{"formula": "SnZrO4", "sg": "#113", "case": "temperature: 300", "xc": "Boltzmann equation in PET-MAD, on a structure that the potential relaxed and DFT didn't", "mean phonon thermal conductivity κph at 300 K from the Peierls-Boltzmann equation with a learned interatomic potential [W/m-K]": 21.77, "lattice contribution to the thermal conductivity at 300 K, maximum over all directions (Boltzmann transport, machine-learnt potential) [W/m-K]": 24.52, "lattice thermal conductivity along the least conductive direction at 300 K (BTE, machine-learned potential) [W/m-K]": 20.40, "κL,max/κL,min at 300 K (MLIP, BTE)": 1.20, "average isotopically pure lattice thermal conductivity at 300 K (BTE, machine-learning potential) [W/m-K]": 22.40, "mode-averaged relative phonon linewidth ⟨Γ/ω⟩ (MLFF + BTE, 300 K) [%]": 1.30}
{"formula": "MgGeN2", "sg": "#33", "case": "temperature: 300", "xc": "Boltzmann equation in PET-MAD, on a structure that the potential relaxed and DFT didn't", "mean phonon thermal conductivity κph at 300 K from the Peierls-Boltzmann equation with a learned interatomic potential [W/m-K]": 63.47, "lattice contribution to the thermal conductivity at 300 K, maximum over all directions (Boltzmann transport, machine-learnt potential) [W/m-K]": 68.07, "lattice thermal conductivity along the least conductive direction at 300 K (BTE, machine-learned potential) [W/m-K]": 60.34, "κL,max/κL,min at 300 K (MLIP, BTE)": 1.13, "average isotopically pure lattice thermal conductivity at 300 K (BTE, machine-learning potential) [W/m-K]": 69.81, "mode-averaged relative phonon linewidth ⟨Γ/ω⟩ (MLFF + BTE, 300 K) [%]": 0.41}
{"formula": "Ba3LaAlSiO8", "sg": "Pc", "case": "temperature: 300", "xc": "Boltzmann equation in PET-MAD, on a structure that the potential relaxed and DFT didn't", "mean phonon thermal conductivity κph at 300 K from the Peierls-Boltzmann equation with a learned interatomic potential [W/m-K]": 1.14, "lattice contribution to the thermal conductivity at 300 K, maximum over all directions (Boltzmann transport, machine-learnt potential) [W/m-K]": 1.31, "lattice thermal conductivity along the least conductive direction at 300 K (BTE, machine-learned potential) [W/m-K]": 0.88, "κL,max/κL,min at 300 K (MLIP, BTE)": 1.48, "average isotopically pure lattice thermal conductivity at 300 K (BTE, machine-learning potential) [W/m-K]": 1.15, "mode-averaged relative phonon linewidth ⟨Γ/ω⟩ (MLFF + BTE, 300 K) [%]": 4.12}
{"formula": "BaNaBr3", "sg": "#62", "case": "temperature: 300", "xc": "Boltzmann equation in PET-MAD, on a structure that the potential relaxed and DFT didn't", "mean phonon thermal conductivity κph at 300 K from the Peierls-Boltzmann equation with a learned interatomic potential [W/m-K]": 0.43, "lattice contribution to the thermal conductivity at 300 K, maximum over all directions (Boltzmann transport, machine-learnt potential) [W/m-K]": 0.48, "lattice thermal conductivity along the least conductive direction at 300 K (BTE, machine-learned potential) [W/m-K]": 0.39, "κL,max/κL,min at 300 K (MLIP, BTE)": 1.24, "average isotopically pure lattice thermal conductivity at 300 K (BTE, machine-learning potential) [W/m-K]": 0.43, "mode-averaged relative phonon linewidth ⟨Γ/ω⟩ (MLFF + BTE, 300 K) [%]": 7.00}